According to PET-MAD-S 1.6 (machine-learned potential), Pd₉Al₂In (space group Immm) (remark: doubtful: the cell and its end members may not have kept one structure) has an excess enthalpy over a mechanical mixture of I4/mmm Pd₃In and I4/mmm Pd₃Al of 3.873 meV per atom.